Simulation summary

## Si: the Si(001) surface with 1 Ge, 1 O, 1 Si and 3 H added, structure 3298d7
PBEsol results
energy from the start: -0.08 eV

## HfO2: monoclinic HfO2 with 1 O and 2 Ta added, and 2 Hf removed, in charge state +1, structure 980aeb
PBEsol results
energy from the start: -2.05 eV